Simulation summary

Formula, System, Method, Remark, Result
zinc blende GaN with Ca on 4.17% of the cation sites and Hf on 4.17% of the cation sites, "stress-free, one quasi-random Ga44Ca2Hf2N48 cell", r²SCAN+rVV10, -, average effective coordination number of N 3.9; mean bond length of nitrogen atoms 1.957 Å
a-InGaZnO4, "O atom (bonded to 1 Ga and 2 Zn; 3.58 Å from the defect) at interstitial H (charge +1; as a hydroxyl; nearest metals Zn at 2.3 Å, Zn at 2.5 Å, In at 2.5 Å, In at 2.6 Å and In at 2.8 Å)", DFT (r2SCAN), "not checked against measurements; a learned potential made the glass; without the cell's charged background, about 0.2 eV higher per unit of positive charge; with the core hole its sign may differ", initial-state O 1s binding energy relative to the average for oxygen in the defect-free film -0.52 eV; initial-state ΔBE(O 1s) vs. the same atom without the defect 0.07 eV
diamond (carbon), "oxygen–vacancy pair (O_{C}–V_{C}), charge -1, spin 3/2, about Cs symmetry", hybrid DFT (HSE06), the ground state is unsure, summed spin population Σρ(C) 2.87 electrons; summed spin population Σρ(O) 0.13 electrons
coherent epitaxial film of Al0.25Ga0.75N on the (0001) surface of GaN, mean line of the regular N atoms inside the Al0.25Ga0.75N in a stack, HSE06 ΔSCF, one small model of the interface; the alloy is an ordered stand-in; includes this model's interface dipole, N 1s core-level shift with respect to the mean binding energy in the GaN interior -0.06 eV
adsorbed BHN(C(CH3)(NCH3))(CH3) on the (111) surface of iridium, -, optB88-vdW//rev-vdW-DF2, "the same calculation in rev-vdW-DF2 missed its lab check; some starts fell apart, so it may be short-lived", formation energy w.r.t. BH3(g) + NH3(g) + CH4(g) + H2(g) 0.64 eV
reaction [WO(OH)2(H2O)3]⁺(aq) ⇌ [WO(OH)3(H2O)2](aq) + H⁺(aq), -, r²SCAN-D4/SMD//B3LYP-D4 with no outer waters and a literature proton hydration energy, the same calculation in ωB97M-V/SMD missed its lab check; the method's mean absolute error on like measurements is 4.0 log units, −log Ka at 25 °C -0.8
decomposition of adsorbed SiClOC(CH3)(CHC(CH3)(O)) to adsorbed SiOC(CH3)(CHC(CH3)(O)) and adsorbed Cl on the Ru/Si-terminated (110) face of RuSi in the CsCl structure, -, harmonic transition-state theory on rev-vdW-DF2, this method missed its lab check on barriers, "log10 kf(200 °C) in s⁻¹ 3.8; log10 kf(300 °C) in s⁻¹ 5.7; log10 kf(400 °C) in s⁻¹ 7.0; log10(k_rev/s⁻¹) at 300 °C, per site at unit coverages 11.0"
reaction Ni(acac)2(g) + 2 SiH3N(CH3)2(g) → NiSi2(s) + 2 CH3C(O)CHCCH2(g) + 2 CH3NCH2(g) + 3 H2(g) + 2 H2O(g), acac: acetylacetonate, ωB97M(2) with measured sublimation enthalpies and rev-vdW-DF2's formation energy of the solid, the same calculation in ωB97M-V missed its lab check, reaction enthalpy at 298 K 5.09 eV